BaPr2NiO5 (Immm) by r2SCAN+U → magnitude of e²qQ/h at the Ni site 46.1 MHz, maximum nickel nuclear quadrupole resonance (NQR) frequency 23.1 MHz
Ni4IrPt5 (P4/mmm, no. 123) by r2SCAN → electronic density of states N(EF) with SO coupling 1.16 per eV per atom, binding energy per atom relative to free atoms (SOC included) 5.10 eV atom⁻¹